Compound & Symmetry & System & Method & Calculated direct band gap [eV] \\
\hline
C4 O2 Se4 & P2_1/c, #14 & at 3 GPa & HSE06+D3 & 3.387 \\